Computed values

With HSE06, we obtain for Sc2AlSi2 in P4/mbm (r2SCAN structure) a product of bulk resistivity and electron mean free path for current along a, with constant mean free path of 24.6 ×10⁻¹⁶ Ω m², a resistivity–mean free path product for transport along c, constant-λ approximation of 20.0 ×10⁻¹⁶ Ω m² and a resistivity scaling figure of merit ρλ (constant-λ approximation, from orientation-averaged σ) of 22.9 ×10⁻¹⁶ Ω m².

With HSE06, we obtain for α-diplatinum silicide (remark: not checked against measurements) a product of bulk resistivity and electron mean free path for current along a, with constant mean free path of 17.9 ×10⁻¹⁶ Ω m², a resistivity–mean free path product for transport along c, constant-λ approximation of 6.16 ×10⁻¹⁶ Ω m² and a product of bulk resistivity and electron mean free path, averaged over current directions, with constant mean free path of 11.0 ×10⁻¹⁶ Ω m².

With HSE06, we obtain for the Li-Zn-Sn compound Li₃Zn₂Sn₄ in P6₃/mmc, #194 (at the r2SCAN equilibrium geometry) a product of bulk resistivity and electron mean free path for current along a, with constant mean free path of 27.2 ×10⁻¹⁶ Ω m², a resistivity–mean free path product for transport along c, constant-λ approximation of 50.8 ×10⁻¹⁶ Ω m² and a resistivity scaling figure of merit ρλ (constant-λ approximation, from orientation-averaged σ) of 32.1 ×10⁻¹⁶ Ω m².

Calculations on the Nb-Rh compound NbRh in Pmma, #51 (r2SCAN-relaxed structure, b < c < a) with r²SCAN+SOC yield a product of bulk resistivity and electron mean free path for current along a, with constant mean free path of 12.1 ×10⁻¹⁶ Ω m², a ρλ along the b axis at constant λ of 6.66 ×10⁻¹⁶ Ω m², a resistivity–mean free path product for transport along c, constant-λ approximation of 7.58 ×10⁻¹⁶ Ω m² and a resistivity scaling figure of merit ρλ (constant-λ approximation, from orientation-averaged σ) of 8.22 ×10⁻¹⁶ Ω m².

Calculations on zirconium oxide (Zr₃O) in P6₃22, #182 (at the r2SCAN equilibrium geometry) with r²SCAN+SOC yield a product of bulk resistivity and electron mean free path for current along a, with constant mean free path of 37.4 ×10⁻¹⁶ Ω m², a resistivity–mean free path product for transport along c, constant-λ approximation of 11.3 ×10⁻¹⁶ Ω m² and a resistivity scaling figure of merit ρλ (constant-λ approximation, from orientation-averaged σ) of 21.2 ×10⁻¹⁶ Ω m².

With LAK, we obtain for SrPb3 in Pm-3m (r2SCAN structure) (remark: the lattice has imaginary phonons at 295 K in one or more functionals) a ρλ at constant λ of 26.8 ×10⁻¹⁶ Ω m².

With PBEsol, we obtain for the Li-Pt compound LiPt₇ in Fm3̄m, #225 (remark: not checked against measurements) a ρλ at constant λ of 5.21 ×10⁻¹⁶ Ω m².

Calculations on the La-Ni-Ga compound LaNiGa₂ in Cmmm, #65 (r²SCAN geometry, a < c < b setting) with HSE06 yield a product of bulk resistivity and electron mean free path for current along a, with constant mean free path of 10.7 ×10⁻¹⁶ Ω m², a ρλ along the b axis at constant λ of 50.8 ×10⁻¹⁶ Ω m², a resistivity–mean free path product for transport along c, constant-λ approximation of 9.10 ×10⁻¹⁶ Ω m² and a resistivity scaling figure of merit ρλ (constant-λ approximation, from orientation-averaged σ) of 13.5 ×10⁻¹⁶ Ω m².